{"compound": "4H-SiC", "system": "complex of a vanadium-for-silicon substitution and a silicon-site vacancy, Si(h) and Si(k) sites, total magnetization 2 μ_B (q = -1) and 1 μ_B (q = -2)", "method": "HSE06", "remark": "the spin is unsure; such barriers missed their lab check, and real ones can be far lower", "Marcus electron-capture barrier, q = -1 [eV]": 0.13, "Marcus hole-capture barrier, q = -2 [eV]": 2.44}